Calculated properties

Formula, Space group, Theory, Result, measured
MnFe3, I4/mmm, r2SCAN, main component V_zz of the EFG tensor at Mn -0.52 ×10²¹ V/m²; asymmetry parameter η of the Mn EFG tensor 0.00; absolute value of eQV_zz/h at the manganese nucleus 4.12 MHz; highest Mn NQR frequency 1.24 MHz, -
Hg2OCl, C2/c, HSE06, "theoretical direct gap E_g^dir 3.19 eV; theoretical band gap in the presence of spin-orbit coupling 2.89 eV; theoretical direct gap E_g,dir with spin-orbit coupling included 3.19 eV", -
Rb2NaVOF5, I4mm, r2SCAN+U, 2p orbital population per F atom (occupied states) 5.7; centre of gravity of the occupied F 2p states with respect to the top of the valence band -4.03 eV, -
C18H26CuN4O4, P-1, r2SCAN+rVV10 shifted to the HSE06 gap, lowest photon energy with direct absorption coefficient α_dir ≥ 1 μm⁻¹ 4.59 eV; theoretical blueshift of the absorption onset from the bandgap 0.87 eV; lowest photon energy with direct absorption coefficient α_dir ≥ 10 μm⁻¹ 5.20 eV; optical absorption coefficient for vertical transitions at a wavelength of 589 nm 0.00 per μm; ideal PCE at 0.5 μm absorber thickness (direct transitions only) 0.1 %, -
BaMgAg4In2, R-3m, r2SCAN, perceptual lightness L* 81; a* (CIELAB colour) 7; CIELAB b* 1; C* 7, -
Ca3Pt4Zn4, Immm, r2SCAN, interband contribution to ε_2 at 3 eV 12; interband contribution to ε_2 at 5 eV 4.6, -
FePdP6, C2/m, r2SCAN, mean Bader effective charge Q_B of Fe 0.35 e; mean Bader effective charge Q_B of Pd -0.01 e; mean Bader effective charge Q_B of P -0.06 e, -
Ba6Pd2Ag, P-31m, r2SCAN, G-modulus 8.2 GPa; Young modulus 21.2 GPa; transverse contraction ratio 0.29; density 4.48 g/cc; bulk modulus B 17.1 GPa; elastic anisotropy index Aᵁ 0.03, -
bismuth vanadate (BiVO4), C2/c, r2SCAN shifted to the HSE06 gap, principal refractive index at 589 nm (20° from a) 2.09; refractive index for 589 nm light polarised parallel to the b-axis 2.26; n(589 nm) at 38° from c 2.29, "refractive index 2.51 (at 671 nm, greatest principal value)"
La2CuZn4Si3, P-4m2, r2SCAN, (ρλ)_max (worst transport axis) 103 ×10⁻¹⁶ Ω m², -
HgGa2I2, R-3m, r2SCAN+rVV10, avg. Bader vol. (Hg) 28.3 Å3; avg. Bader vol. (Ga) 19.7 Å3; avg. Bader vol. (I) 45.9 Å3, -
Ag3Mo3O9(AsO4), P-1, r2SCAN, As–O nearest-neighbor distance 1.68 Å; Mo–O nearest-neighbor distance 1.71 Å; Ag–O nearest-neighbor distance 2.21 Å, -
Sc2Ni17, R-3m, r2SCAN, avg. Bader vol. (Sc) 10.7 Å3; avg. Bader vol. (Ni) 11.9 Å3, -
FrRbAt2O6, Pm, r2SCAN, At–O nearest-neighbor distance 1.94 Å; Rb–O nearest-neighbor distance 3.14 Å; Fr–O nearest-neighbor distance 3.20 Å, -
Zr2Pt2GaBi, I-42d, r2SCAN, Zr–Pt nearest-neighbor distance 2.65 Å; Pt–Ga nearest-neighbor distance 2.69 Å; Pt–Bi nearest-neighbor distance 2.81 Å, -
Ti4Nb3Pt2, P-3m1, r2SCAN, mean Bader effective charge Q_B of Ti 1.22 e; mean Bader effective charge Q_B of Nb -0.04 e; mean Bader effective charge Q_B of Pt -2.37 e, -